We ran RPBE ΔSCF on r2SCAN+rVV10 geometries on a C atom (in C2H5; bonded to 2 H and C, and to 3 Mo of the surface; one of 2 alike) of the adsorbed product of the step ZnEt* → Zn* + Et* (earlier: ZnEt2 dissociates at its bond to Et) on uncovered (110) face of molybdenum (coverage 0.89 per nm²) (remark: not checked against measurements; the product may have lower forms) and found that its core-level C 1s binding-energy shift (relative to C bonded to 3 H and C in gaseous ZnEt2, after adding the adsorbate-free surface's work function) is -1.23 eV.
When a C atom (in C5H13O2Si; bonded to 2 H, C and Si) of the adsorbed product of the step N-H* + Si(nPr)(OMe)3 → N-Si(nPr)(OMe)2* + MeOH on β-Si3N4(0001) with 6.0 NH2 and 6.0 NH per nm² (coverage 0.67 per nm²) is calculated with r2SCAN ΔSCF on r2SCAN+rVV10 geometries (remark: not checked against measurements; the product may have lower forms), the core-level C 1s binding-energy shift (relative to C bonded to 2 H, C and Si in gaseous Si(nPr)(OMe)3) is -1.29 eV, the initial-state part of the C 1s shift (relative to C bonded to 2 H, C and Si in gaseous Si(nPr)(OMe)3) is -0.37 eV and the final-state (screening) part of the C 1s shift (relative to C bonded to 2 H, C and Si in gaseous Si(nPr)(OMe)3) is -0.92 eV.